DFT results

According to r2SCAN, Sr2Rh2Al (C2/c, No. 15) has a bulk modulus B0 of 65 GPa.
At the r2SCAN level, Pb4RhSb3O13 (R3m) shows a bulk modulus B0 of 148 GPa.
At the r2SCAN+U level, MnSn(PO4)2 (P2_1/m, No. 11) shows a bulk modulus B0 of 44 GPa.
According to r2SCAN, Ag2Ga2TeSe3 (C2) has a bulk modulus B0 of 54 GPa.
According to r2SCAN, ScHf2Sb (P4_2/mmc, No. 131) has a bulk modulus B0 of 101 GPa.
According to r2SCAN, Zr2Mo2C3 (C2/m, No. 12) has a bulk modulus B0 of 217 GPa.
At the r2SCAN level, Sr7TiN6 (Pbcn) shows a bulk modulus B0 of 68 GPa.
According to r2SCAN, Mn3NiP2 (Pmc2_1, No. 26) has a bulk modulus B0 of 98 GPa.
According to r2SCAN, Zr4RhSi (Cmmm, No. 65) has a bulk modulus B0 of 133 GPa.
According to r2SCAN+rVV10, Rb2Zn3SiAs4 (C222, No. 21) has a bulk modulus B0 of 36 GPa.
At the r2SCAN level, TiPt8 (I4/mmm, No. 139) shows a bulk modulus B0 of 266 GPa.
According to r2SCAN, V3Co20B6 (Fm-3m, No. 225) has a bulk modulus B0 of 240 GPa.
At the r2SCAN level, CaSmAlO4 (I4mm, No. 107) shows a bulk modulus B0 of 179 GPa.
According to r2SCAN, V6SiC3 (P2_1/m, No. 11) has a bulk modulus B0 of 244 GPa.
According to r2SCAN+rVV10, Sr7Bi3O2 (I4/mmm, No. 139) has a bulk modulus B0 of 40 GPa.
According to r2SCAN, Ti4ZnGa3 (Fmmm, No. 69) has a bulk modulus B0 of 127 GPa.
At the r2SCAN level, V7Pd (I4/mmm) shows a bulk modulus B0 of 203 GPa.
According to r2SCAN, delafossite copper indium oxide has a bulk modulus B0 of 140 GPa.
According to r2SCAN, In2GaS4 (Fd-3m, No. 227) has a bulk modulus B0 of 69 GPa.
When AlN (hexagonal, P63mc) is measured, the bulk modulus is 207.9 GPa. According to r2SCAN, zinc-blende aluminum nitride has a bulk modulus B0 of 210 GPa.
At the r2SCAN+rVV10 level, Mg3SeS2 (Immm, No. 71) shows a bulk modulus B0 of 76 GPa.
Experiment gives ZnAl2Se4 (I-4) a bulk modulus of 43.7 GPa (defect chalcopyrite, second-order Birch-Murnaghan fit, high-pressure X-ray diffraction). At the r2SCAN+rVV10 level, defect chalcopyrite zinc aluminum selenide shows a bulk modulus B0 of 48 GPa.
According to r2SCAN+rVV10, FeNbTe3 (P2_1/m, No. 11) has a bulk modulus B0 of 28 GPa.
At the r2SCAN level, AlB2-type niobium diboride (P6/mmm, No. 191) shows a bulk modulus B0 of 296 GPa.
According to r2SCAN+rVV10, B1 radium sulfide has a bulk modulus B0 of 43 GPa.
At the r2SCAN+rVV10 level, VS3 (P2_1/m, No. 11) shows a bulk modulus B0 of 43 GPa.
According to r2SCAN+rVV10, NdPdBi2 (P4/nmm, No. 129) has a bulk modulus B0 of 69 GPa.
At the r2SCAN+rVV10 level, BaSr5O6 (C2/m, No. 12) shows a bulk modulus B0 of 93 GPa.
At the PBEsol level, ullmannite-type PdSbS (P213) shows a bulk modulus B0 of 106 GPa.
At the r2SCAN level, YPd3Se4 (Pm-3n, No. 223) shows a bulk modulus B0 of 97 GPa.
At the r2SCAN level, BaGdSb (I4/mmm, No. 139) shows a bulk modulus B0 of 37 GPa.
At the r2SCAN+U level, calcium scandate (Fd-3m, No. 227) shows a bulk modulus B0 of 145 GPa.